{"formula": "(0001)-oriented BaPb3 surface", "sg": "R-3m", "case": "14.2 Å thick", "xc": "r2SCAN", "density of states N(E) averaged over approximately E_F ± 0.2 eV [states/eV per atom]": 0.402}
{"formula": "(110)-oriented InGaSe2 surface", "sg": "P4/mmm", "case": "8.5 Å thick", "xc": "PBEsol+D3(BJ)", "density of states N(E) averaged over approximately E_F ± 0.2 eV [states/eV per atom]": 0.422}
{"formula": "PbSiGe2", "sg": "Pmn21", "xc": "r2SCAN+SOC", "density of states N(E) averaged over approximately E_F ± 0.2 eV [states/eV per atom]": 0.086}
{"formula": "(001)-oriented TiMoAl4 surface", "sg": "C2/m", "case": "18.1 Å thick", "xc": "r2SCAN", "density of states N(E) averaged over approximately E_F ± 0.2 eV [states/eV per atom]": 0.433}
{"formula": "(100)-oriented RuO2 surface", "sg": "P42/mnm", "case": "8.9 Å thick", "xc": "PBE", "density of states N(E) averaged over approximately E_F ± 0.2 eV [states/eV per atom]": 0.547}
{"formula": "PbSnSe3", "sg": "R3m", "case": "freestanding sheet, 2L", "xc": "vdW-DF-cx", "density of states N(E) averaged over approximately E_F ± 0.2 eV [states/eV per atom]": 0.314}
{"formula": "(110)-oriented B2 MgAu surface", "case": "6.9 Å thick", "xc": "PBE+D3", "density of states N(E) averaged over approximately E_F ± 0.2 eV [states/eV per atom]": 0.406}
{"formula": "TiBi2AlO6", "sg": "R-3", "xc": "PBE", "density of states N(E) averaged over approximately E_F ± 0.2 eV [states/eV per atom]": 0.323}